First-principles data

F-Si(100) surface (2×1, 1 F on each dimer atom), etch step (*Si)2(*SiF)SiF + CF2(g) → (*Si)2SiF-CF2-*SiF (CF2 inserting into the Si-Si dimer bond), cell area 1.18 nm² by rev-vdW-DF2//r2SCAN+rVV10 (remark: not checked against measurements) => reactant adsorption energy (negative if bound) -0.28 eV, energy of the product state with respect to the non-interacting reactants -2.50 eV
(101)-oriented α-cristobalite SiO2 with 4.9 single surface silanol groups per square nanometer, etch step (*CH2)(*O)2SiF + H2O(g) → (*CH2)(*O)SiF(OH) + *OH (H2O breaking the Si-O back bond; CH2 in place of one of the site's O neighbours), cell area 1.63 nm² by rev-vdW-DF2//r2SCAN+rVV10 (remark: not checked against measurements) => reactant adsorption energy (negative if bound) -0.61 eV, energy of the product state with respect to the non-interacting reactants -0.03 eV, reaction energy ΔE at the best site identified (product minus isolated reactants) -0.11 eV